DFT results

According to r²SCAN+rVV10, Ge<sub>5</sub>SbTe<sub>7</sub> (space group Cm) has a D<sub>calc</sub> of 6.27 g/cm^3, an energy relative to competing phases of 59 meV/atom, a cohesive energy per atom of 3.15 eV/atom and a D(E<sub>F</sub>) of 0.41 per eV per atom.
At the r²SCAN+U level, K<sub>10</sub>Co<sub>4</sub>O<sub>9</sub> (space group P1) (remark: without LO-TO splitting) shows a highest phonon wavenumber at q = 0 (without LO–TO splitting) of 650 1/cm.
According to r²SCAN+rVV10, Dy<sub>2</sub>ZnS<sub>4</sub> (space group Pnma) (remark: 4f moments left out) has a total magnetic moment per atom of 0.00 μB/atom.
According to HSE06+D3, aluminium monosulfide (space group P6<sub>3</sub>/mmc) has a theoretical lowest direct bandgap of 3.11 eV, a D<sub>calc</sub> of 2.35 g/cm^3 and an energy relative to competing phases of 77 meV/atom.
According to hybrid DFT (HSE06), cuprous thiocyanate (space group P6<sub>3</sub>mc) has a total magnetic moment per atom of 0.00 μB/atom.
At the r²SCAN, Reuss's bound at 300 K level, CaScPd2 (space group P4/mmm) shows a B<sub>R</sub> (300 K, r2SCAN) of 73.9 GPa.
At the Meep, on r²SCAN level, MgPd<sub>7</sub>Au<sub>4</sub> (space group P-1) shows a WGP extinction ratio at 193 nm of 13.0 dB and a 193 nm transmittance as a wire-grid polarizer of 24 %.
According to hybrid DFT (HSE06), Bi3SbO7 (space group Cmcm) (carriers: both) has a HSE06 conduction-band effective mass in the light-mass direction of 1.15 m0, a m<sub>e</sub>* (HSE06, heaviest direction) of 5.07 m0, an assured DOS mass m<sub>d</sub>* for electrons from HSE06 of 1.74 m0, a HSE06 Fermi surface complexity factor for electrons of 2.2, an assured electron complexity factor (HSE06) of 1.2 and a smallest HSE06 direct gap between the first and second conduction bands near the band edge of 0.40 eV.